Computed values

phonons alone in r2SCAN, at 300 K gives CaBi2 (I41/amd) a mean free path of conduction electrons at room temperature with the r2SCAN meta-GGA of 6.6 nm.

phonons alone in r2SCAN, at 300 K predicts that Hf₂AlC MAX phase has a mean free path of conduction electrons at room temperature with the r2SCAN meta-GGA of 11.5 nm.

phonons alone in r2SCAN, at 300 K predicts that Hf₆CN (#163) has a mean free path of conduction electrons at room temperature with the r2SCAN meta-GGA of 2.0 nm.

phonons alone in r2SCAN, at 300 K gives Hf₃Ti₂SnB₈ (#187) a mean free path of conduction electrons at room temperature with the r2SCAN meta-GGA of 26.7 nm.